DFT results

We ran r2SCAN+rVV10 with PBEsol's Born charges and ε∞ on Sc/Nb-substituted CaTiO<sub>3</sub> in the perovskite structure (1 Ti-site Sc and 1 Ti-site Nb per 8 f.u.) (lowest-energy config. found, stress = 0, SG P1, pseudocubic a ≤ b ≤ c, single domain, 0 K, const. strain) (remark: this method missed its lab check; a very soft mode makes the permittivity uncertain along one axis; the cell is polar, so this may be a frozen ferroelectric's response; r2SCAN+rVV10 overestimates undoped CaTiO3's permittivity) and found that its isotropic average of the static dielectric tensor is 255, its static dielectric tensor component ε<sub>aa</sub> is 321, its static κ along the b axis is 320 and its ε<sub>c</sub>(0) is 122.